{"formula": "the reaction AlI3* → AlI2* + I* on Al-terminated θ-CuAl2(001) precovered with 2.2 acac per nm²", "case": "1.83 nm² cell, acac: acetylacetonate", "xc": "rev-vdW-DF2", "remark": "the layer has a lower arrangement that the search missed; the surface itself rearranges; the layer rearranges into a higher form than its reference, and a lower one may exist", "Al-I bond length in the transition state (breaking bond) [Å]": 3.14, "transition-state imaginary-mode wavenumber with immobile slab atoms, sign dropped [cm^-1]": 49, "net Bader charge on the adsorbate in the activated complex [e]": -1.15, "change in forward activation energy on including zero-point energy [eV]": -0.02}